Computed values

| Compound | Space group | System | Theory | Remark | Result |
|---|---|---|---|---|---|
| Ni(cyclo[C(CHCH3)CHCHCHCH]) adsorbed on Ni/Si-terminated NiSi(111) | - | - | r²SCAN+rVV10//rev-vdW-DF2 | the same calculation in rev-vdW-DF2 missed its lab check | ΔE<sub>f</sub> (vs. Ni(s), CH<sub>4</sub>(g), H<sub>2</sub>(g)) 5.59 eV |
| regular germanium-germanium bond close to the Ge(001)/nitrided GeO<sub>2</sub> interface | - | 1.1 Å into the Ge from interface 2, total charge 0, reaction: Ge-Ge + H2 → Ge-H + H-Ge | HSE06 | one path at one site in one model; not checked against measurements | relative energy of the initial state (zero: separated neutral site and H<sub>2</sub> gas molecule) 0.32 eV; transition-state energy relative to the isolated neutral site and gas-phase H<sub>2</sub> 2.98 eV; relative energy of the final state (zero: separated neutral site and H<sub>2</sub> gas molecule) 1.15 eV |
| reaction Mo(PhEt)* + O* → Mo(cyclo[C(CHCH3)CHCHCHCHCH])* + OH* on Mo(110) | - | PhEt: ethylbenzene | r²SCAN+rVV10//rev-vdW-DF2 | this method puts whole depositions too far uphill | Δ<sub>r</sub>E for separately adsorbed species 0.50 eV |
| a single Au adatom on Pd(111) | - | - | transition-state theory on r²SCAN+rVV10 with PBEsol's prefactor | this method missed its lab check on barriers; the slab's magnetism may be an artefact; only a scale, as the barrier is under 3 kT | k<sub>hop</sub> per path along the easiest direction (T = 250 °C) 7e+10 s⁻¹; k<sub>hop</sub> per path along the easiest direction (T = 400 °C) 1.3e+11 s⁻¹ |
| Er-substituted m-phase HfO<sub>2</sub> (P21/c) with an Er cation fraction of 6.25% and a compensating O-vacancy fraction of 1.56% | - | epitaxial constraint: polar phase (001), biaxial strain -2%, orientation of lowest energy for this phase, 1 SQS, Hf<sub>30</sub>Er<sub>2</sub>O<sub>63</sub> | r2SCAN | not checked against measurements | pseudocubic lattice parameter, shortest axis 4.943 Å; intermediate pseudocubic lattice parameter 5.155 Å; longest pseudocubic lattice parameter 5.389 Å |
| amorphous 1:1:2 indium-gallium-zinc oxide | - | Zn atom (with a share of the trapped electrons; neighbours O at 2.00, 2.18 and 2.19 Å; nearest metal In at 2.56 Å; 1.62 Å from the defect) at an O vacancy holding one H (charge -1; as H on metal; the missing O was bonded to 1 In and 2 Zn; nearest metals Zn at 1.6 Å, Zn at 1.9 Å, In at 2.0 Å, Zn at 3.0 Å and Zn at 3.1 Å) | HSE06 ΔSCF on r²SCAN geometries | not checked against measurements; a learned potential made the glass; it may ionize in a larger cell; metals trap two of the electrons, and in HSE06 such forms are almost never as stable as charge +1; without the cell's charged background, about 0.2 eV higher per unit of positive charge | ΔBE(Zn 2p) relative to the Zn mean in the defect-free film -0.04 eV |
| the aqueous cleavage of the Si-O bond of Si(CH3)2(CH2OC(O)(C(CH3)(=CH2)))-OCH3 by OH⁻ | - | 3 further explicit waters, etchant at 1 mol/L, associative path | r²SCAN-D4/SMD//B3LYP-D4 | this method missed its lab check | Gibbs free energy barrier at 25 °C (largest rise from the reactants or any preceding minimum) 51.5 kJ/mol; base-10 logarithm of the per-bond Eyring rate in s⁻¹ at 25 °C and an etchant concentration of 1 mol L⁻¹ 3.8 |
| single Ru adatom at a square-microfacet (A-type) step on Ru(0001) with Ti occupying every third site along its edge | - | - | transition-state theory on RPBE with PBEsol's prefactor | the same calculation in r2SCAN+rVV10 missed its lab check on barriers; the adatom is metastable, as it's lower once it enters or rearranges the surface; the added element's arrangement is assumed | hop-over (roll-over) step-descent rate per path at 25 °C 2.1e-05 s⁻¹; hop-over (roll-over) step-descent rate per path at 100 °C 0.061 s⁻¹; hop-over (roll-over) step-descent rate per path at 250 °C 540 s⁻¹; hop-over (roll-over) step-descent rate per path at 400 °C 83000 s⁻¹ |
| indium gallium zinc oxide | P2/m | gallium–zinc complex (GaZn–ZnGa), cations ordered, energetically most favourable configuration at each charge | HSE06 | not checked against measurements | ΔE^f (q = 0, hydrostatic, ΔV/V<sub>0</sub> = -1.5%) 7 meV; ΔE^f (q = 0, hydrostatic, ΔV/V<sub>0</sub> = +1.5%) -6 meV; formation enthalpy change of the defect in charge state 0 with -2% equibiaxial strain in the (001) plane 0 meV; formation enthalpy change of the defect in charge state 0 with +2% equibiaxial strain in the (001) plane 12 meV; strain-induced shift in formation energy for charge state q = 0, uniaxial stress along [100], ε = -1% -16 meV; strain-induced shift in formation energy for charge state q = 0, uniaxial stress along [100], ε = +1% 16 meV |
| bixbyite indium sesquioxide | - | substitutional nitrogen impurity at the oxygen site (NO), charge +3, spin 1, about C1 symmetry, nucleus: O with 4 In at 2.06 to 2.30 Å, 3.22 Å from the atom with the most spin | HSE06 | - | ¹⁷O principal hyperfine coupling constant (smallest in magnitude) 0.00 MHz; principal component of A(¹⁷O) with the second-largest magnitude -0.04 MHz; largest-magnitude principal value of the ¹⁷O hyperfine tensor -6.17 MHz; core contribution to the ¹⁷O Fermi contact term 1.63 MHz |
| otherwise clean Si(001)-(2×1) with one subsurface Sn atom directly below the reaction site | - | reaction Cl* + H* → HCl(g) (recombinative desorption) at the two atoms of one dimer (Si-Cl and Si-H), surface cell area 2.36 nm² | r²SCAN+rVV10 | - | change in the reaction energy on including ZPE, with the products fully separated -0.08 eV |
| Zn<sub>2</sub>SiO<sub>4</sub> with an amorphous structure | - | reaction Zn-O + H2O → Zn-OH + H-O of one molecule with one Zn-O bond, one reaction site selected for a low transition state, bond length 1.93 Å, 4 O on the attacked Zn, 1 Si and 2 Zn on the leaving O, angles to that bond at O of 107° and 117° | rev-vdW-DF2 on r²SCAN+rVV10 geometries | not checked against measurements; a learned potential made the glass; other bonds change too; the search is unsure in glasses with a metal | energy of the molecular precursor state relative to the gas-phase molecule plus the empty glass -0.87 eV |
| two-atom system of uncharged C and Co in free space | - | lowest-energy state found, with respect to the isolated atoms | scalar-relativistic Hartree-Fock | not checked against measurements | interaction energy at a separation of 0.1 Å 11474.8 eV; interaction energy at a separation of 0.125 Å 7990.2 eV; interaction energy at a separation of 0.15 Å 5812.0 eV; interaction energy at a separation of 0.2 Å 3315.5 eV; interaction energy at a separation of 0.25 Å 2036.3 eV; interaction energy at a separation of 0.3 Å 1332.8 eV |
| gas-phase dissociative ionization e⁻ + Si(NMe2)2(NEtMe) → Si(NMe2)(NEtMe) + NMe2⁺ + 2 e⁻ | - | - | PBE0-D3(BJ)//ωB97X-D3(BJ) | not checked against measurements; a ground state's spin is unsure; the ion is taken intact, though it has a lower isomer | thermochemical threshold at 0 K 10.71 eV |
| fluorinated wurtzite ZnO(10-10) with 11.9 F/nm² | - | reaction Zn(CH3)* + F* → Zn vacancy + ZnF(CH3)(g) at a top Zn atom (originally bonded to 4 F and 1 O), surface unit cell of 1.34 nm² | r²SCAN+rVV10 | not checked against measurements; the surface is metastable, as it has a lower form | etch product desorption energy 1.92 eV |
| gas-phase dissociative ionization e⁻ + SnMe3(OPh) → SnMe3 + OPh⁺ + 2 e⁻ | - | - | B2GP-PLYP-D3(BJ)//ωB97X-D3(BJ) | not checked against measurements | thermochemical threshold at 0 K 11.56 eV |
| gaseous RhH(SiH3)Cl(PF3)2 | - | - | ωB97X-D3(BJ) | - | magnitude of the dipole moment 3.08 D |
| dissociation of an isolated CF<sub>2</sub>Br molecule into CF<sub>2</sub> and Br⁻ upon capture of a free electron | - | - | B2GP-PLYP-D3(BJ)//ωB97X-D3(BJ) | not checked against measurements | thermochemical threshold at 0 K -1.80 eV |
| Lu2Ni12As7 | P-6 | r2SCAN structure | r²SCAN + Boltzmann transport with a constant mean free path | not checked against measurements | orbital contribution to the transverse MR ratio (3-axis avg., B·λ = 100 T·nm) 2.6 %; orbital contribution to the transverse MR ratio (3-axis avg., B·λ = 1000 T·nm) 83 %; longitudinal orbital MR ratio [ρ(B) − ρ(0)]/ρ(0) at Bℓ = 100 T nm, three-axis mean 1.3 %; longitudinal orbital MR ratio [ρ(B) − ρ(0)]/ρ(0) at Bℓ = 1000 T nm, three-axis mean 23 % |
| amorphous In-Ga-Zn oxide (In:Ga:Zn = 1:3:2) | - | Ga atom (bonded to 5 O; 3.91 Å from the defect) at an O vacancy (charge 0; the missing O was bonded to 2 In, 1 Ga and 1 Zn; nearest metals In at 1.4 Å, Ga at 1.6 Å, In at 2.5 Å, Zn at 2.6 Å and Ga at 3.7 Å) | r2SCAN | not checked against measurements; a learned potential made the glass; with the core hole its sign may differ | initial-state Ga 1s core-level shift (CLS) from the mean Ga binding energy in the defect-free film -0.67 eV; defect-induced initial-state shift in the Ga 1s binding energy of the same atom -0.14 eV |
| Nb3Bi | Pm-3n | r2SCAN structure | r2SCAN | - | ρ₀ × λ, isotropic constant electron mean free path 35.8 ×10⁻¹⁶ Ω m² |
| dissociation of adsorbed CH<sub>3</sub>CH<sub>2</sub>CH<sub>2</sub>CH<sub>3</sub> into adsorbed CH<sub>3</sub>CH<sub>2</sub>CH<sub>2</sub>CH<sub>2</sub> and H on Ni(111) | - | - | harmonic transition-state theory on RPBE//rev-vdW-DF2 | - | log10 of the reverse reaction rate per site in s⁻¹ at unit coverages and 300 °C 9.6; log10 of the reactive sticking probability at 300 °C -14.5 |
| glassy Ga<sub>2</sub>O<sub>3</sub> | - | Ga atom (bonded to 5 O; 3.75 Å from the defect) at interstitial H (charge +1; as a hydroxyl; nearest metals Ga at 2.4 Å, Ga at 2.5 Å, Ga at 2.7 Å, Ga at 3.1 Å and Ga at 3.3 Å) | HSE06 on r²SCAN geometries | such values missed their lab check; a learned potential made the glass; includes a lasting rearrangement of the glass; the sign means little, as η is near 1 | ⁷¹Ga quadrupolar coupling constant C_Q -17.8 MHz |
| zircon (ZrSiO<sub>4</sub>) | - | hydrogen interstitial (H<sub>i</sub>), lowest-energy structure on the migration pathway | PBEsol | not checked against measurements | ΔV<sub>rel</sub> (q = +1, E<sub>F</sub> = E<sub>V</sub>) 1.4 Å³; ΔV<sub>rel</sub> (q = +1, E<sub>F</sub> = E<sub>C</sub>) 5.6 Å³ |